1. interstitial H in amorphous In-Ga-Zn oxide (In:Ga:Zn = 1:2:1), 171-atom sample no. 8: HSE06 (relaxed in HSE06) + transition-state theory with r2SCAN prefactors (remark: a learned potential made the glass; the activation energy is too high, to judge by measurements) diffusion activation energy of the defect (charge state +1, 100–400 °C) 1.67 eV, Arrhenius pre-exponential of the diffusivity as log10(D_0 in cm²/s), q = +1, T = 100–400 °C -0.8